When KLaTl<sub>2</sub>I<sub>6</sub> in #146 is calculated with r²SCAN+D3(BJ), the calculated bandgap is 3.24 eV. We ran SevenNet-l3i5 (machine-learned potential) on Be<sub>2</sub>CdZn<sub>2</sub>S<sub>5</sub> in #160 (remark: without LO-TO splitting) and found that its top zone-centre optical mode is 594 cm⁻¹. When Sc2SeS in R-3m is calculated with RPA@r²SCAN, the enthalpy of formation is -1.95 eV per atom. When Ba<sub>3</sub>Zr<sub>2</sub>SnO<sub>9</sub> in #164 is calculated with PET-OMAD-S (machine-learned potential), the stiffness matrix element C44 is 95.88 GPa, the VRH Poisson's ratio is 0.252, the polycrystalline longitudinal sound velocity is 6.436 km s⁻¹, the aggregate shear-wave velocity V<sub>S</sub> is 3.709 km s⁻¹ and the elastic Debye temperature θ<sub>D</sub> is 503.8 K. We ran PBEsol on BaCaLa<sub>2</sub>O<sub>5</sub> in #71 and found that its cell volume per atom is 16.9 Å³/atom. When MgAgAl in #63 is calculated with EAM (force field), the cell volume per atom is 19.7 Å³/atom. We ran PET-MAD-S 1.6 (machine-learned potential) on BaAg<sub>2</sub>GeS<sub>2</sub>Te<sub>2</sub> in #5 and found that its cell volume per atom is 28.4 Å³/atom. When NaFeO<sub>6</sub>Cl in #149 is calculated with TASK, the magnetic moment per atom is 0.22 μ_B/atom. When V<sub>10</sub>CuAg in #12 is calculated with r²SCAN (remark: doubtful: the cell and its end members may not have kept one structure), the formation energy referenced to the Cmmm phases of V<sub>5</sub>Ag and V<sub>5</sub>Cu is 8.405 meV atom⁻¹. We ran SevenNet-0 (machine-learned potential) on Pb<sub>6</sub>SnSe<sub>7</sub> in #139 and found that its lowest zone-center optical phonon frequency (negative if imaginary) is -53.24 cm⁻¹. When NaLiRaSnSe<sub>4</sub> in #82 (+2.4% uniaxial deformation along [001]) is calculated with TASK, the calculated minimum direct band gap is 2.965 eV. We ran r²SCAN on NbInPb in Cmcm and found that its lowest zone-center optical phonon frequency (negative if imaginary) is 46.76 cm⁻¹.